Simulation summary

Q: What does DD-PBE0 on HSE06 geometries give for a substitutional Nb impurity at the Hf site complexed with an interstitial F atom (Nb_Hf–F_i) in monoclinic HfO2 [#14] (charge -1, spin 1/2, about C1 symmetry, nucleus: O with 1 Nb at 2.02 Å and 2 Hf at 2.08 to 2.13 Å, 2.02 Å from the atom with the most spin)?
A: The isotropic ¹⁷O hyperfine coupling a is 3.25 MHz, the axial ¹⁷O hyperfine coupling b (A∥ = a + 2b) is -3.47 MHz, the quadrupole coupling eQVzz/h of ¹⁷O is -2.13 MHz and the net spin on the atom (in its Voronoi cell) is 0.022 electrons.